{"formula": "diffusion of the interstitial C along the Σ3 (112)[1-10] symmetric tilt grain boundary in CsCl-type RuAl", "xc": "GGA-PBEsol", "remark": "not checked against measurements", "energy change on moving the defect from bulk RuAl to the boundary (negative if energetically favourable) [eV]": -1.39}
{"formula": "diffusion of the Ru self-interstitial along the coincidence interface of RuAl(110) with Ti(0001)", "case": "CSL-type match of 10:18 surface cells, in-plane rotation 5.3°, Ti strain -2.2% and -4.2%", "xc": "RPBE", "remark": "the same calculation in r2SCAN missed its lab check; an idealized interface", "energy change on moving the defect from bulk RuAl to the boundary (negative if energetically favourable) [eV]": -4.05}
{"formula": "diffusion of the Ru self-interstitial along the coincidence interface of RuAl(110) with Ta-terminated WC-type TaN(0001)", "case": "lattices matched 6:10 by surface cells, in-plane rotation 24.7°, TaN lattice strained to fit by 1.6% and -0.5%", "xc": "RPBE", "remark": "the same calculation in r2SCAN missed its lab check; an idealized interface", "energy change on moving the defect from bulk RuAl to the boundary (negative if energetically favourable) [eV]": -1.54}